Computed values

crystal	symmetry	theory	remark	mixing energy relative to Sb<sub>8</sub>Se<sub>5</sub>S<sub>7</sub> and Sb<sub>8</sub>Te<sub>5</sub>S<sub>7</sub> in the Pm structure [meV/atom]
Sb8Te4SeS7	Pm	r2SCAN+rVV10	doubtful: it includes the strain energy of another functional's geometry	0.723